W3CrO12 (Cm), at 20 GPa | DFT (r2SCAN) | maximum distance from O to its first-shell neighbors: 2.012 Å | volumetric change: -9.567 %
KOsOCl₄ (C2/m, no. 12), under uniaxial strain of +0.8% in the [010] direction | r2SCAN+D3(BJ) | maximum distance from O to its first-shell neighbors: 1.868 Å | average transverse strain: -0.261 %
chloranil (C₆Cl₄O₂), under biaxial strain of +1.5% in the (001) plane | HSE06+D3 | maximum distance from O to its first-shell neighbors: 1.212 Å
C₉H₁₁ClN₂O (P1̄, no. 2), at p = 1 GPa | HSE06+D3 | maximum distance from O to its first-shell neighbors: 0.980 Å | volumetric change: -6.746 %
carbon monoxide (Pnma, no. 62), at p = 1 GPa | HSE06+D3 | maximum distance from O to its first-shell neighbors: 1.131 Å | volumetric change: -16.30 %
C₁₈H₁₆O₄S₂ (P2₁/c, no. 14), at p = 2 GPa | HSE06+D3 | maximum distance from O to its first-shell neighbors: 1.416 Å | volumetric change: -11.53 %
nickel selenite (Pnma, no. 62), under biaxial strain of -3% in the (001) plane | hybrid DFT (HSE06) (remark: not the ground state) | maximum distance from O to its first-shell neighbors: 1.719 Å | lattice strain perpendicular to the (001) planes: 2.306 %
Mg₄TiSnO₈ (P1̄, no. 2), under biaxial strain of -1% in the (001) plane | DFT (r2SCAN) | maximum distance from O to its first-shell neighbors: 2.232 Å | lattice strain perpendicular to the (001) planes: 0.711 %
MgVO₃ (Cmcm, no. 63) | DFT (r2SCAN) | maximum distance from O to its first-shell neighbors: 2.040 Å
Ca₃Cu₂O₅ (Immm, no. 71) | DFT (r2SCAN) | maximum distance from O to its first-shell neighbors: 1.942 Å
La₄IrO₇ (C2/m, no. 12), under uniaxial strain of -1.5% in the [010] direction | DFT (r2SCAN) | maximum distance from O to its first-shell neighbors: 2.538 Å | average transverse strain: 0.503 %
ScBiO4 (Cmmm) | hybrid DFT (HSE06) | maximum distance from O to its first-shell neighbors: 2.141 Å
LiAs₃O₈ (C2/m, no. 12), under biaxial strain of -3% in the (001) plane | DFT (r2SCAN) | maximum distance from O to its first-shell neighbors: 1.834 Å | lattice strain perpendicular to the (001) planes: 2.552 %
C₁₇H₁₅NO₄ (P1, no. 1), at p = 6 GPa | HSE06+D3 | maximum distance from O to its first-shell neighbors: 1.230 Å | volumetric change: -19.92 %
ferrous pyrophosphate (C2/m, no. 12), under uniaxial strain of +0.5% in the [010] direction | hybrid DFT (HSE06) | maximum distance from O to its first-shell neighbors: 1.557 Å | average transverse strain: -0.111 %
La2O3 (Pnma), +1% biaxial strain in the (100) plane | DFT (r2SCAN) | maximum distance from O to its first-shell neighbors: 2.800 Å | lattice strain perpendicular to the (100) planes: -0.846 %
PbTiGeO₅ (C2/c, no. 15) | DFT (r2SCAN) | maximum distance from O to its first-shell neighbors: 2.002 Å
C₁₆H₆N₄O₄ (P2₁, no. 4), at p = 1.5 GPa | r2SCAN+D3(BJ) | maximum distance from O to its first-shell neighbors: 1.228 Å | volumetric change: -7.536 %
silica (Ama2, no. 40), at p = 12 GPa | hybrid DFT (HSE06) | maximum distance from O to its first-shell neighbors: 1.607 Å | volumetric change: -24.78 %
X2-scandium oxyorthosilicate (C2/c, no. 15), under biaxial strain of +1.5% in the (001) plane | DFT (r2SCAN) | maximum distance from O to its first-shell neighbors: 2.365 Å | lattice strain perpendicular to the (001) planes: -2.063 %
ZnCuMo2O8 (P-1), at 4 GPa | DFT (r2SCAN) | maximum distance from O to its first-shell neighbors: 2.192 Å | volumetric change: -5.348 %
CH₃F₂NOS (P1̄, no. 2), at p = 2 GPa | r2SCAN+D3(BJ) | maximum distance from O to its first-shell neighbors: 1.414 Å | volumetric change: -11.81 %
BaVAs2O8 (C2/m), at 10 GPa | DFT (r2SCAN) | maximum distance from O to its first-shell neighbors: 1.919 Å | volumetric change: -13.36 %
copper metavanadate (P1̄, no. 2) | hybrid DFT (HSE06) | maximum distance from O to its first-shell neighbors: 1.974 Å
Mg2V2O7 (P-1), +3% biaxial strain in the (001) plane | hybrid DFT (HSE06) | maximum distance from O to its first-shell neighbors: 1.773 Å | lattice strain perpendicular to the (001) planes: -2.889 %
lithium oxide (Pnma, no. 62) | hybrid DFT (HSE06) | maximum distance from O to its first-shell neighbors: 2.064 Å
C₆H₄N₂O₄ (P2₁/c, no. 14), at p = 1.5 GPa | HSE06+D3 | maximum distance from O to its first-shell neighbors: 1.223 Å | volumetric change: -7.592 %
C₆H₃Cl₂NO₂ (P2₁/m, no. 11), at p = 2 GPa | r2SCAN+D3(BJ) | maximum distance from O to its first-shell neighbors: 1.226 Å | volumetric change: -10.77 %
selenium dioxide (P2₁2₁2₁, no. 19), at p = 1 GPa | HSE06+D3 | maximum distance from O to its first-shell neighbors: 1.841 Å | volumetric change: -4.928 %
CuZnS2O8 (C2/m), +0.75% biaxial strain in the (001) plane | hybrid DFT (HSE06) | maximum distance from O to its first-shell neighbors: 1.486 Å | lattice strain perpendicular to the (001) planes: -0.572 %
CuMoO4 (Cmcm), +2.4% uniaxial strain along [100] | hybrid DFT (HSE06) | maximum distance from O to its first-shell neighbors: 2.010 Å | average transverse strain: -0.852 %
C₄H₉NO₄Se (Pc, no. 7), at p = 3 GPa | HSE06+D3 | maximum distance from O to its first-shell neighbors: 1.269 Å | volumetric change: -12.32 %